Calculated properties

With DFT-r2SCAN, we obtain for Li2BeGeSe4 (No. 82) a bulk modulus of 42 GPa.

With DFT-r2SCAN, we obtain for a (3 2 1)-oriented surface of Ti6PtGa (No. 200) an electron work function of 3.6 eV.

Calculations on a (11-22)-oriented surface of C14 TiZn2 (No. 194) with DFT-r2SCAN yield a surface energy per unit area of 1.7 J/m^2.

With DFT-r2SCAN, we obtain for a (0 0 1)-oriented surface of Pd15Cu4Cd (No. 123) a surface energy per unit area of 1.5 J/m^2.

With r2SCAN, quasi-harmonic to first order, we obtain for Li4AgF5 (No. 166) a mean linear thermal expansion coefficient at 300 K from r2SCAN of 35.0 10⁻⁶/K, a mode-averaged Grüneisen parameter at 300 K calculated with the r²SCAN functional of 1.98 and a r2SCAN thermal pressure coefficient at 300 K of 7.48 MPa/K.

Calculations on Pr4FeSn8 (No. 25) with DFT-r2SCAN yield an enthalpy of formation of -0.6 eV/atom.

With DFT-r2SCAN, we obtain for Co3GaSn5 (No. 12) an enthalpy of formation of 0.1 eV/atom.

With DFT-r2SCAN, we obtain for the (001) surface of kyanite (Al2SiO5) (P-1) a surface energy per unit area of 1.2 J/m^2.